{"compound": "LaRuZn(10-10) surface", "space_group": "P-62m", "system": "12.0 Å thick", "method": "r2SCAN+rVV10+SOC", "E_vac − EF [eV]": 2.89}
{"compound": "Ir3PtNi4Si8", "space_group": "Pm", "system": "neutral Ni interstitial, 32-atom cell, from the pure elements", "method": "GGA-PBEsol", "ΔEf [eV]": 0.28}